Compound & Symmetry & System & Method & Result \\
\hline
WCu & P63/mmc & on the lattice of NbCu & r2SCAN meta-GGA & resistivity times mean free path, ρλ (in the basal plane) 8.786 10⁻¹⁶ Ω m²; resistivity times mean free path, ρλ (along c) 7.828 10⁻¹⁶ Ω m² \\
intermetallic SrLa2Au & #99 & - & GGA-PBEsol & resistivity times mean free path, ρλ (in the basal plane) 14.32 10⁻¹⁶ Ω m²; resistivity times mean free path, ρλ (along c) 20.02 10⁻¹⁶ Ω m²; Poisson's ratio (Hill average) 0.257; longitudinal speed of sound in a polycrystal 2.689 km/s; transverse speed of sound in a polycrystal 1.538 km/s; elastic Debye temperature 159.8 K \\
IrCu5 & R32 & - & GGA-PBEsol & resistivity times mean free path, ρλ (in the basal plane) 12.36 10⁻¹⁶ Ω m²; resistivity times mean free path, ρλ (along c) 15.49 10⁻¹⁶ Ω m²; Poisson's ratio (Hill average) 0.359; longitudinal speed of sound in a polycrystal 4.853 km/s; transverse speed of sound in a polycrystal 2.275 km/s; elastic Debye temperature 333.7 K \\
intermetallic SrMg2InSn & #107 & - & GGA-PBEsol & resistivity times mean free path, ρλ (in the basal plane) 19.94 10⁻¹⁶ Ω m²; resistivity times mean free path, ρλ (along c) 48.56 10⁻¹⁶ Ω m²; Poisson's ratio (Hill average) 0.224; longitudinal speed of sound in a polycrystal 4.157 km/s; transverse speed of sound in a polycrystal 2.479 km/s; elastic Debye temperature 271.4 K \\
Sr2Ir3Ge (strontium iridium germanide) & #166 & - & GGA-PBEsol & resistivity times mean free path, ρλ (in the basal plane) 16.04 10⁻¹⁶ Ω m²; resistivity times mean free path, ρλ (along c) 16.70 10⁻¹⁶ Ω m²; Poisson's ratio (Hill average) 0.338; longitudinal speed of sound in a polycrystal 4.098 km/s; transverse speed of sound in a polycrystal 2.026 km/s; elastic Debye temperature 255.4 K \\
NbAuAl & I4mm & - & r2SCAN meta-GGA & resistivity times mean free path, ρλ (in the basal plane) 10.40 10⁻¹⁶ Ω m²; resistivity times mean free path, ρλ (along c) 26.67 10⁻¹⁶ Ω m² \\
ordered W0.5Mo0.5Pt & #139 & - & r2SCAN meta-GGA & resistivity times mean free path, ρλ (in the basal plane) 9.517 10⁻¹⁶ Ω m²; resistivity times mean free path, ρλ (along c) 9.577 10⁻¹⁶ Ω m² \\
Lu2SbTe & #160 & on the lattice of Y2SbTe & GGA-PBEsol & resistivity times mean free path, ρλ (in the basal plane) 17.83 10⁻¹⁶ Ω m²; resistivity times mean free path, ρλ (along c) 56.90 10⁻¹⁶ Ω m² \\
intermetallic PtRh3 & #123 & - & r2SCAN meta-GGA & resistivity times mean free path, ρλ (in the basal plane) 3.839 10⁻¹⁶ Ω m²; resistivity times mean free path, ρλ (along c) 4.950 10⁻¹⁶ Ω m² \\
intermetallic SrPtCu & #187 & - & r2SCAN meta-GGA & resistivity times mean free path, ρλ (in the basal plane) 13.11 10⁻¹⁶ Ω m²; resistivity times mean free path, ρλ (along c) 39.76 10⁻¹⁶ Ω m² \\
intermetallic TiCoAl & #107 & -1.5% uniaxial strain along [001] & AM05 & resistivity times mean free path, ρλ (in the basal plane) 11.13 10⁻¹⁶ Ω m²; resistivity times mean free path, ρλ (along c) 13.06 10⁻¹⁶ Ω m²; energy relative to the unstrained cell 1.163 meV/atom; uniaxial stress, positive in tension -1.480 GPa \\
intermetallic InSc2Hf & #123 & - & r2SCAN meta-GGA & resistivity times mean free path, ρλ (in the basal plane) 10.57 10⁻¹⁶ Ω m²; resistivity times mean free path, ρλ (along c) 25.43 10⁻¹⁶ Ω m² \\
intermetallic Zr2ZnGa & #123 & on the lattice of Zr2ZnAl & r2SCAN meta-GGA & resistivity times mean free path, ρλ (in the basal plane) 9.203 10⁻¹⁶ Ω m²; resistivity times mean free path, ρλ (along c) 31.99 10⁻¹⁶ Ω m² \\
intermetallic Ni2CuIn & #139 & - & r2SCAN meta-GGA & resistivity times mean free path, ρλ (in the basal plane) 13.65 10⁻¹⁶ Ω m²; resistivity times mean free path, ρλ (along c) 6.620 10⁻¹⁶ Ω m² \\
MoRh & P4/mmm & - & r2SCAN meta-GGA & resistivity times mean free path, ρλ (in the basal plane) 7.011 10⁻¹⁶ Ω m²; resistivity times mean free path, ρλ (along c) 7.889 10⁻¹⁶ Ω m² \\
ZrHfRu2 & P4/mmm & on the lattice of ZrTaRu2 & r2SCAN meta-GGA & resistivity times mean free path, ρλ (in the basal plane) 17.50 10⁻¹⁶ Ω m²; resistivity times mean free path, ρλ (along c) 21.10 10⁻¹⁶ Ω m² \\
intermetallic BaScZn & #123 & - & GGA-PBEsol & resistivity times mean free path, ρλ (in the basal plane) 12.05 10⁻¹⁶ Ω m²; resistivity times mean free path, ρλ (along c) 21.66 10⁻¹⁶ Ω m²; Poisson's ratio (Hill average) 0.242; longitudinal speed of sound in a polycrystal 3.408 km/s; transverse speed of sound in a polycrystal 1.988 km/s; elastic Debye temperature 216.9 K \\
intermetallic Ti3CuAl2 & #123 & - & optPBE-vdW & resistivity times mean free path, ρλ (in the basal plane) 11.06 10⁻¹⁶ Ω m²; resistivity times mean free path, ρλ (along c) 19.52 10⁻¹⁶ Ω m²; Poisson's ratio (Hill average) 0.278; longitudinal speed of sound in a polycrystal 6.510 km/s; transverse speed of sound in a polycrystal 3.607 km/s; elastic Debye temperature 478.2 K \\
Hf2InAlC (hafnium indium aluminum carbide) & #123 & - & GGA-PBEsol & resistivity times mean free path, ρλ (in the basal plane) 12.61 10⁻¹⁶ Ω m²; resistivity times mean free path, ρλ (along c) 10.07 10⁻¹⁶ Ω m²; Poisson's ratio (Hill average) 0.370; longitudinal speed of sound in a polycrystal 4.407 km/s; transverse speed of sound in a polycrystal 2.000 km/s; elastic Debye temperature 263.3 K \\
intermetallic Ta3TiMo2 & #123 & - & GGA-PBEsol & resistivity times mean free path, ρλ (in the basal plane) 5.245 10⁻¹⁶ Ω m²; resistivity times mean free path, ρλ (along c) 14.22 10⁻¹⁶ Ω m²; Poisson's ratio (Hill average) 0.349; longitudinal speed of sound in a polycrystal 4.751 km/s; transverse speed of sound in a polycrystal 2.285 km/s; elastic Debye temperature 300.1 K \\
bcc molybdenum & - & +3% uniaxial strain along [001], other dimensions held & GGA-PBEsol & resistivity times mean free path, ρλ (in the basal plane) 6.118 10⁻¹⁶ Ω m²; resistivity times mean free path, ρλ (along c) 6.162 10⁻¹⁶ Ω m²; energy relative to the unstrained cell 20.97 meV/atom; uniaxial stress, positive in tension 13.64 GPa \\
Hf2GaN (hafnium gallium nitride) & #160 & at 7.5 GPa & r2SCAN meta-GGA & resistivity times mean free path, ρλ (in the basal plane) 13.31 10⁻¹⁶ Ω m²; resistivity times mean free path, ρλ (along c) 22.63 10⁻¹⁶ Ω m² \\
Ga2C (gallium carbide) & #164 & on the lattice of Al2C & GGA-PBEsol & resistivity times mean free path, ρλ (in the basal plane) 11.61 10⁻¹⁶ Ω m²; resistivity times mean free path, ρλ (along c) 12.73 10⁻¹⁶ Ω m² \\
Ru2Ni & I4/mmm & - & r2SCAN meta-GGA & resistivity times mean free path, ρλ (in the basal plane) 4.235 10⁻¹⁶ Ω m²; resistivity times mean free path, ρλ (along c) 8.029 10⁻¹⁶ Ω m² \\